Simulation summary

| compound | symmetry | method | electronic DOS at the Fermi energy [per eV per atom] |
|---|---|---|---|
| orthorhombic MoCrRh$_{4}$ | Amm2 | DFT-r2SCAN | 0.89 |
| orthorhombic Ca$_{3}$Pt$_{3}$Cu | Cmcm | DFT-r2SCAN | 0.38 |
| Ca2Ag9Zn3 | C222 | DFT-r2SCAN | 0.35 |
| rhombohedral MgSn$_{4}$Te$_{5}$ | R$\bar{3}$m | r2SCAN+rVV10 | 0.002 |
| orthorhombic Zr$_{5}$TaRu$_{6}$ | Immm | DFT-r2SCAN | 0.40 |
| HfCo5Al4 | P4/mmm | DFT-r2SCAN | 0.26 |
| tetragonal Y$_{5}$Ru$_{3}$ | I4/mcm | DFT-r2SCAN | 0.80 |
| Ta2Se3 | C2/m | DFT-r2SCAN | 0.33 |
| TaAu | P4/nmm | DFT-r2SCAN | 0.69 |
| orthorhombic TiCrSi$_{2}$ | Pbam | DFT-r2SCAN | 0.53 |
| orthorhombic SrAu$_{2}$In$_{5}$ | Immm | DFT-r2SCAN | 0.34 |
| tetragonal Sc$_{2}$MgCBi | P4/mmm | DFT-r2SCAN | 0.37 |